First-principles data

Formula & Symmetry & System & Functional & Result \\
\hline
rock-salt NaH & - & hydrogen vacancy hopping, +1 charge state & CCSD(T) embedded in RPA+ & E$_{mig}$ for a single NN jump of 3.39 Å 0.50 eV \\
α-BeI$_2$ & - & substitutional selenium impurity at the iodine site & HSE06 hybrid DFT & (0/+1) level relative to the valence band maximum 0.59 eV; (0/+1) level's depth below the conduction band minimum 4.19 eV; (−1/0) level relative to the valence band maximum 1.75 eV; (−1/0) level's depth below the conduction band minimum 3.03 eV \\
CsSmSiS4 & P212121 & Sm on Cs's site & r2SCAN+rVV10 with HSE06 band edges & 0–0 transition energy for hole capture starting from charge state +1 2.42 eV; lattice relaxation energy for hole capture by the +1 charge state 0.72 eV; mean phonon energy of the q → q + 1 hole-capture transition with q = +1 27 meV; classical barrier ΔE$_b$ for non-radiative hole capture in the +1 charge state 1.01 eV; luminescence peak if a centre of charge +1 captures a hole radiatively 1.70 eV; photoluminescence linewidth at 300 K for recombination of a valence-band hole with the defect in charge state +1 0.47 eV \\
CaCuIn$_2$ & Cmcm, no. 63 & (100)-oriented surface, terminated by CaCuIn$_2$ over CaCuIn$_2$ & r2SCAN meta-GGA & workfunction 3.80 eV \\
CrRu$_6$Al$_5$ & Cmmm, no. 65 & (010)-oriented surface, terminated by Ru$_2$Al$_2$ over CrRu$_2$Al & r2SCAN meta-GGA & workfunction 4.68 eV \\
YCuAgIn & F$\bar{4}$3m, no. 216 & - & r2SCAN meta-GGA & nearest-neighbour bond length d(Cu–In) 2.94 Å; nearest-neighbour bond length d(Y–Ag) 2.94 Å; nearest-neighbour bond length d(Y–Cu) 2.94 Å \\
Ni$_3$Pt$_{0.5}$Al$_{0.5}$ & Pm$\bar{3}$m, no. 221 & substitutionally disordered alloy & r2SCAN meta-GGA & mixing enthalpy 32.9 meV atom⁻¹; regular-solution interaction parameter 0.526 eV per shared site; net spin magnetization 0.43 Bohr magnetons per atom; density ρ 10.41 g/cm³; deviation from Vegard's law, (V − V$_{Vegard}$)/V$_{Vegard}$ 0.2 % \\
1T-PtS$_2$ & P$\bar{3}$m1, no. 164 & substitutional nitrogen impurity at the sulfur site & r2SCAN+rVV10 with HSE06 band edges & photoluminescence linewidth at 300 K for recombination of a valence-band hole with the defect in charge state -1 0.28 eV \\